Computed values

Compound, Case, Functional, Remark, Result
parallel bilayer of PtS2 on H-MoTe2 in AbA CaB stacking, "registry given bottom first, anions in caps, strained to a shared lattice constant a", rev-vdW-DF2, not checked against measurements; sensitive to the choice of valence shells, total energy minus that of the AbA BcA-stacked structure 23.51 meV per unit cell; van der Waals gap (distance between facing atomic planes) 3.149 Å
parallel bilayer of SnS2 on H-MoTe2 midway between AbA BcA and AbA CaB stacking, "registry given bottom first, anions in caps, strained to a shared lattice constant a", DFT-LDA, "not checked against measurements; rough, as the gap is nearly or fully closed", "total energy minus that of the AbA BcA-stacked structure 43.01 meV per unit cell; van der Waals gap (distance between facing atomic planes) 3.190 Å; Δφ (electrostatic potential in vacuum, above minus below) -173.7 mV"
bilayer of PtSSe (S-Pt-Se from the bottom) on H-MoTe2 in AbA AbC stacking, "registry given bottom first, anions in caps, strained to a shared lattice constant a", DFT-LDA, not checked against measurements, "total energy minus that of the AbA BcA-stacked structure 138.44 meV per unit cell; van der Waals gap (distance between facing atomic planes) 3.852 Å; Δφ (electrostatic potential in vacuum, above minus below) 489.3 mV"
a parallel bilayer of MgCl2 on H-MoTe2 midway between AbA BcA and AbA CaB stacking, "sites lettered from the bottom, anions in capitals, strained to a common lattice", DFT-LDA, not checked against measurements, "total energy minus that of the AbA BcA-stacked structure 13.93 meV per unit cell; van der Waals gap (distance between facing atomic planes) 3.445 Å; Δφ (electrostatic potential in vacuum, above minus below) 158.5 mV"